{"formula": "vanadium(V) oxide arsenate", "sg": "P2_12_12_1", "xc": "r2SCAN+U", "net magnetization [μ_B/atom]": 0.00}
{"formula": "TiTh3N4", "sg": "Pmmm", "xc": "DFT-r2SCAN", "incompressibility [GPa]": 191}
{"formula": "G-phase Ni16Sc6Ge7 (100)", "xc": "DFT-r2SCAN", "γ_surf [J m-2]": 1.86}
{"formula": "barium metatantalate", "sg": "Pmma", "xc": "DFT-r2SCAN", "net magnetization [μ_B/atom]": 0.00}
{"formula": "Bi23Sr7O40", "sg": "C2/m", "xc": "r2SCAN+rVV10", "net magnetization [μ_B/atom]": 0.00}
{"formula": "In3Hf4C2", "sg": "P6_3/mmc", "xc": "DFT-r2SCAN", "enthalpy of formation [eV per atom]": -0.71}
{"formula": "tetragonal zircon bismuth vanadium tetraoxide (100)", "sg": "I4_1/amd", "xc": "DFT-r2SCAN", "γ_surf [J m-2]": 0.38}
{"formula": "CsPb26Se26F", "sg": "Fm-3m", "xc": "DFT-r2SCAN", "shear modulus [GPa]": 23, "modulus of elasticity [GPa]": 59}
{"formula": "Ir4Ni", "sg": "I4/m", "case": "dilute-limit Cu incorporation", "xc": "DFT-r2SCAN", "E_sol(Cu) [eV]": 0.24, "heat of solution of copper at its solubility limit [eV]": 0.24, "V(cell with one Cu solute) − V(pristine cell) [Å³]": 0.8, "enthalpy of solution at saturation relative to that from the pure element [eV]": 0.00}
{"formula": "half-Heusler CoHfAs (111)", "case": "no spin", "xc": "DFT-r2SCAN", "remark": "may be polar", "γ_surf [J m-2]": 2.07}
{"formula": "Ti3Sc2Si4", "sg": "P4_12_12", "xc": "DFT-r2SCAN", "incompressibility [GPa]": 129}
{"formula": "RhAlO3", "sg": "R-3", "xc": "DFT-r2SCAN", "ρ [g/cm^3]": 6.14, "ΔE vs. competing phases [meV per atom]": 103, "atomization energy per atom [eV per atom]": 5.53}
{"formula": "SnHfSe3 (103)", "sg": "Pnma", "xc": "r2SCAN+rVV10", "γ_surf [J m-2]": 0.25}
{"formula": "Pd4Ca4GeSb (110)", "sg": "C2/m", "case": "sites: 2", "xc": "RPA, on RPBE's structures", "RPA adsorption energy of H [eV]": -0.62}
{"formula": "BeZnS2", "sg": "Pmn2_1", "xc": "a search for surface states (r2SCAN)", "theoretical surface electronic gap from a semilocal exchange-correlation functional [eV]": 3.26}
{"formula": "Ba24Ir(BO3)8P7", "sg": "P3m1", "xc": "DFT-r2SCAN", "shear modulus [GPa]": 25, "modulus of elasticity [GPa]": 65}